crystal	symmetry	system	theory	remark	result	experimental value
AgCu₂ (101̄0)	P3̄m1	9.3 Å film	LDA	doubtful: the k-mesh, or the interpolation on it, may be too coarse	density of states within about 0.2 eV of the Fermi energy 0.329 states/eV per atom	-
ordered Mg₀.₂₅Zn₀.₇₅O (010)	Amm2	3.9 Å film	PBEsol	-	work function φ 5.6 eV	-
Cr₂S₃	R3̄	neutral interstitial B, 30-atom cell	PBEsol	-	maximum atomic displacement in the host lattice 0.509 Å	-
1T-NbS₂	-	atomically thin sheet, 3 layers	LDA (VWN)	-	density of states within about 0.2 eV of the Fermi energy 0.570 states/eV per atom	-
ordered W₀.₅Mo₀.₅Se₂	Pmma	atomically thin sheet, 1 layer	rVV10	-	cleaving energy 0.5 J/m²	-
rutile SnO₂ (100)	-	11.9 Å film	PBEsol+D3	doubtful: it includes the strain energy of another functional's geometry	surface energy 1.6 J/m²	-
NbW₂ (100)	Fmmm	8.0 Å film	PBE	-	surface energy 3.4 J/m²	-
rhombohedral Sb₂Te₃	-	atomically thin sheet, 1 layer	HSE06	-	E_vac − E_CBM 4.2 eV	-
In₂ScAlAs₄ (112̄0)	P3m1	6.3 Å film	PBEsol	-	calculated band gap Eg 0.9 eV	-
2H-TaS₂	-	atomically thin sheet, 1 layer	PBE+D3(BJ)	-	average nearest-neighbour interatomic distance 2.472 Å; vertical height h between the lowest and highest atoms 3.136 Å; a-axis length 3.311 Å	-
Ag (001)	Fm3̄m	16.0 Å film	PBE	-	calculated band gap Eg 0.0 eV	bulk Ag (Fm-3m): band gap 0 eV (a metal, no gap)
Ag4GeCS6	Cm	(010) surface, 17.7 Å film	r2SCAN	-	E_vac − E_CBM 4.7 eV	-